Formula  Symmetry  Method  Mass-specific isochoric heat capacity at 298 K [kJ/(kg K)]
Cu₂SiS₃  Fdd2  r²SCAN  0.519
barium strontium fluoride (Ba₂SrF₈)  C2/m  r²SCAN  0.492
MgZnSe2  Pmc21  r2SCAN+rVV10  0.375
K₅AuO₂Te  P4/mmm  r2SCAN+rVV10  0.378
potassium tetrafluoromanganate(III)  P2₁/c  r2SCAN+U  0.753
chalcopyrite lithium indium telluride  -  r2SCAN+rVV10  0.248
Ca₅Sb₃F  I4/mcm  r2SCAN+rVV10  0.364
Sr₂CrO₄Cl  Pbcm  r2SCAN+U  0.493
InHfSbO₆  P-31c  r²SCAN  0.330
tetragonal BiOI  P4/nmm  r2SCAN+rVV10  0.195
Mg₃PtO₂(BO₃)₂  C2/m  r²SCAN  0.536
TiCoBi intermetallic  F-43m  r²SCAN  0.220
Zn₂Sn₂SbP₃  C2  r2SCAN+rVV10  0.313
AgInSiSe₄  I-4  r2SCAN+rVV10  0.286
Cs2CoF6  Fm-3m  r2SCAN+U  0.432
BiAlO3  Pmc21  r²SCAN  0.330